crystal; symmetry; theory; energy of mixing from MgSe2 and MgS2 in the R-3m structure [meV/atom]
MgSSe; Cm, No. 8; MS0; 21.63